| compound | space group | case | method | remark | result |
|---|---|---|---|---|---|
| YNiF5 | C2/c | (110) surface, 10.1 Å film | LDA+U | not the ground state | electron affinity (EA) 5.3 eV |
| Sc9Al3O2 | P-3m1 | Co substituting for Al (site 1 of 2), 11.1% Co | GGA-PBEsol | - | a 6.156 angstrom; unit-cell parameter c 7.514 angstrom; average nearest-neighbor distance at the 12-coordinate dopant site 2.999 angstrom; atomic volume change ΔΩ/Ω_0 -0.875 % |
| UNi2Al3 | Cmmm, no. 65 | - | r2SCAN meta-GGA | - | density of electronic states g(E) within roughly 0.4 eV on either side of the Fermi level 0.645 states/eV per atom; maximum local spin moment 2.183 Bohr magnetons |
| FeNi14Si | P4/mmm, no. 123 | neutral interstitial hydrogen atom, 32-site supercell | r2SCAN meta-GGA | - | largest atomic shift in the host crystal 0.044 angstrom |